[r2SCAN+rVV10 on rescaled rev-vdW-DF2 geometries] In_Ti defect at a depth of 1.3 Å in Si-terminated C49-TiSi₂(021), axes a < c < b, In relaxes off the site (remark: the same calculation in rev-vdW-DF2 missed its lab check on pure metals; the real surface would probably be partly covered by its own adatoms): substitution energy of In for Ti (In referenced to gas-phase InH₃ minus 3/2 H₂, Ti to solid Ti) = 0.44 eV
[rev-vdW-DF2] one indium atom incorporated substitutionally on the silicon sublattice of tetragonal MoSi₂ at 2.3 Å below the Mo/Si-terminated (110) surface (remark: this method missed its lab check on pure metals): substitution energy of In for Si (In referenced to gas-phase InH₃ minus 3/2 H₂, Si to solid Si) = 0.33 eV, ΔE_seg (this site minus the equivalent site at 4.5 Å depth) = 0.12 eV